Calculated properties

Crystal & Case & Method & Remark & Result \\
\hline
gas-phase reaction Zr(OMe)4(py) → Zr(OMe)4 + pyridine & py: pyridine & r2SCAN-D4//PBE0-D3(BJ) & not checked against measurements & bond dissociation enthalpy (BDE) at 298 K 62.5 kJ mol⁻¹ \\
bare Cu(111) & reaction RuO4 → RuO4* (between the inhibitors) at a full inhibitor layer of benzenethiol (bound by PhSH → C6H5S* + ½ H2; 5.4 per nm²), less one molecule per cell,, 1.48 nm² cell, gas at 10 Pa & transition-state theory on rev-vdW-DF2//r2SCAN+rVV10 & not checked against measurements; from a constrained structure, not a true saddle; the inhibitors move aside, over an unknown barrier; the top may be a constrained point on the way into the layer; with estimated vibrations & log10 of the reverse rate constant in s⁻¹ at 250 °C -6.1; lg of the reactive collision probability at the surface at 250 °C -7.1 \\
the reaction Al(N(CH3)2)3Cl* → Al(N(CH3)2)2Cl* + N(CH3)2* on Al-terminated Al3Ti(110) & - & harmonic transition-state theory on r2SCAN+rVV10//rev-vdW-DF2 & the same calculation in rev-vdW-DF2 missed its lab check on barriers & log10 of the rate constant of the forward reaction in s⁻¹ at 200 °C 8.5; log10 of the rate constant of the forward reaction in s⁻¹ at 300 °C 9.3; log10 of the rate constant of the forward reaction in s⁻¹ at 400 °C 9.9; base-10 logarithm of the per-site reverse rate constant in s⁻¹ at 300 °C and unit coverages -0.3 \\
5-layer stack of WSe2 in AbA BcB CbC BaB AcA stacking & sites lettered from the bottom, anions in capitals & r2SCAN+rVV10 & not checked against measurements & difference in mean electrostatic potential at the atomic sites (layer 5 minus layer 4, counted from the bottom) -54.5 mV; interlayer electron transfer from layer 4 up to layer 5 1.49 ×10¹² cm⁻² \\